HSE06 hybrid DFT gives V_O–F complex near the a-HfO2/a-InGaZn4O7 interface (a-HfO2 side of interface 1, d = 1.0 Å) (remark: one site in one model; shallow levels aren't counted) a stable charge state across the a-InGaZn4O7 band gap of 1 e.